4H-carborundum (P6₃mc, hexagonal), B_Si-Mg_Si pair, 4H polytype, charge 0, spin 3/2, on the quasi-cubic site of Si and the quasi-cubic site of Si, about C1 symmetry, nucleus: Si with 4 C at 1.85 to 1.88 Å, 5.08 Å from the atom with the most spin by r2SCAN on HSE06 geometries (remark: the ground state is unsure; the isotropic part lacks core polarization) -> isotropic hyperfine constant a(²⁹Si) 8.96 MHz, axial spin-dipolar term b of the ²⁹Si A-tensor (A∥ = a_iso + 2b) -0.39 MHz
V_O in a-In-Ti-O (In:Ti = 5:1), mean across sites by HISS (remark: a learned potential made the glass; not checked against measurements; single trapped electrons weren't searched, and may be lower in hybrids; leaves out sites that trap nothing, so probably too deep for the whole film; some of its traps are shallow in r2SCAN, and may ionise in a larger cell) -> (2+/0) charge transition level below the CBM -0.15 eV, thermodynamic transition level ε(+2/0) measured downwards from the CBM, after any downhill hop in each charge state -0.24 eV, +2/0 transition level below the conduction band, with both charges kept at one site 0.33 eV
SiO₂ (amorphous, dried, strained and exposed Si, free OH: 1.4/nm²), C atom (bonded to 2 H and 2 C; C-C 1.51 to 1.52 Å) of intact adsorbed (benzene)(1,3-cyclohexadiene)ruthenium, areal coverage of 0.69 per square nanometer by PBEsol ΔSCF on r2SCAN+rVV10 geometries (remark: its lab check passed, but had no case like this; one small patch, and a learned potential made the glass; the surface is metastable, as it has a lower form) -> C 1s core-level binding energy (CLBE, from the surface's pre-adsorption vacuum level, aligned to one measured peak) 291.36 eV
aminated m-HfO₂(001) with 3.8 bridging NH₂ and 3.8 bridging OH per nm², etch step *Hf + *OH + HF(g) + H2O(g) → *Hf-F + H2O(g) + H2O(g) (HF turning OH into H2O, with H2O as the proton's relay), periodic surface cell, 1.06 nm² in area by r2SCAN+rVV10 (remark: not checked against measurements; a barrierless path may exist; a higher saddle may lie on the way; other bonds change too; the path doesn't form the gaseous product; the surface is metastable, as it has a lower form) -> max_(i<j) (Ej − Ei) along the reaction path, including desorption 1.67 eV
decomposition of surface-bound HCOOH to surface-bound CHOH and O on Ir(111) with 7.8 coadsorbed CO per nm², slab area 1.03 × 10⁻¹⁴ cm² per cell by harmonic transition-state theory on r2SCAN+rVV10//rev-vdW-DF2 (remark: the same calculation in rev-vdW-DF2 missed its lab check on clean surfaces' barriers; the barrier may be too high, as the path starts above the reactants' lowest state; the layer rearranges into a higher form than its reference, and a lower one may exist) -> lg(k_fwd/s⁻¹) at 200 °C -3.9, lg(k_fwd/s⁻¹) at 300 °C -1.1, lg(k_fwd/s⁻¹) at 400 °C 0.9, common logarithm of the reaction probability per surface collision from the gas phase at 300 °C, layer blocking not included -11.6
bromellite (beryllium monoxide), Sbᵢ, minimum-energy geometry along the jump path by DFT-r2SCAN (remark: a rival form or path lies close; not checked against measurements) -> relaxation volume ΔV_rel of the -1 charge state, Fermi energy at the valence band edge 36.6 Å3, relaxation volume for q = -1, EF at the CBM 28.7 Å3
amorphous InZnO_x (In/Zn = 1/3), H atom (of a hydroxyl; nearest O at 0.969 and 2.41 Å; its O has Zn at 2.03 Å (which has 4 O), Zn at 2.11 Å (3 O), Zn at 2.16 Å (4 O)) at interstitial H (charge -1; as a hydroxyl; nearest metals Zn at 2.4 Å, Zn at 2.4 Å, Zn at 2.7 Å, Zn at 2.8 Å and Zn at 2.9 Å) by LAK on r2SCAN geometries (remark: such values missed their lab check, which had only other elements; a learned potential made the glass; it may ionize in a larger cell; metals trap two of the electrons, and in HSE06 such forms are almost never as stable as charge +1; includes a lasting rearrangement of the glass) -> quadrupolar coupling C_Q(²H) 0.298 MHz, quadrupolar asymmetry parameter ηQ 0.06
the second transition state in the aqueous cleavage of the Si-O bond of Si(OSiH3)F2-OSiH3 (a cluster model of SiO2) by HF2⁻, 1 further explicit water, etchant at 1 mol/L, associative path; at this point: Si-O forms by ωB97M-V/SMD//B3LYP-D4 -> Wiberg bond index of the Si–O bond to the leaving group 0.67, IAO atomic charge at the Si centre 1.98 e, IAO partial charge of the leaving oxygen atom -1.03 e, Wiberg bond index of the forming Si–O bond 0.06